At the DFT-HSE06 level, an O vacancy with 2 N in place of 2 O beside it near the interface of amorphous Al2O3 on β-Ga2O3(-201) (β-Ga₂O₃, d = 1.1 Å from interface 1) (remark: one site in one model; shallow levels aren't counted; involves a charge at which two N have bonded as N2 or its anion; the defect moves or rebonds away from this site; includes a wider rearrangement of the stack; a broken-symmetry spin state) shows a stable defect charge with Fermi energy at the valence band top of β-Ga₂O₃ of 6 e and an equilibrium charge state for EF at EC of β-Ga₂O₃ of -2 e.